Simulation summary

1. Al₃Ti (space group I4/mmm), Mg solute, rich limits set by the pure elements or spontaneous vacancies, ignoring other compounds: optB86b-vdW on r2SCAN geometries (remark: the same calculation in r2SCAN missed its lab check; this route is in doubt) activation energy for Al-vacancy-mediated diffusion at equilibrium under Ti-rich conditions, referenced to the most stable site 2.62 eV, activation energy for Al-vacancy-mediated diffusion at equilibrium under Al-rich conditions, referenced to the most stable site 3.74 eV
2. Al₂Cu (space group I4/mcm), Au solute, rich limits set by the pure elements or spontaneous vacancies, ignoring other compounds: PBEsol on r2SCAN geometries (remark: the same calculation in r2SCAN missed its lab check; this route is in doubt) activation energy for Al-vacancy-mediated diffusion at equilibrium under Cu-rich conditions, referenced to the most stable site 1.61 eV, activation energy for Al-vacancy-mediated diffusion at equilibrium under Al-rich conditions, referenced to the most stable site 2.59 eV